{"formula": "BPSG with an atomic ratio B:P:Si = 3:2:14 (modeled as Si28B6P4O75)", "case": "reaction B-O + HBr → B-Br + H-O of one molecule with one B-O bond, at one 1.37 Å bond picked for a low transition state, with the attacked B bonded to 3 O, and the leaving O to 1 B and 1 Si at an angle of 118° to the bond, in the product", "xc": "r2SCAN+rVV10", "remark": "the glass is a bond-switching model; the attacked bond doesn't fully break", "Bader charge of the attacked B [e]": 2.25, "Bader charge of the leaving O [e]": -1.52, "Bader charge of the molecule's Br [e]": -0.62, "Bader charge of the transferred H [e]": 0.69}
{"formula": "borosilicate glass with four B to 15 Si (modelled as Si30B8O72)", "case": "reaction B-O + HCl → B-Cl + H-O of one molecule with one B-O bond, at one 1.36 Å bond picked as typical, with the attacked B bonded to 3 O, and the leaving O to 1 B and 1 Si at an angle of 149° to the bond, before the molecule comes", "xc": "r2SCAN+rVV10", "remark": "the glass is a bond-switching model", "Bader charge of the attacked B [e]": 2.44, "Bader charge of the leaving O [e]": -1.63}